r²SCAN+rVV10 predicts that Rb2AgInI6 [No. 14] has a net moment of 0.0 μB/atom.
DFT-r2SCAN predicts that ThPa2U [No. 139] has a largest atomic moment of 2.23 μB, a magnetisation of 0.00 T, a size of the spin polarisation at Fermi level of 0.0 % and a lead of parallel spins over the best other order of -25 meV per magnetic atom.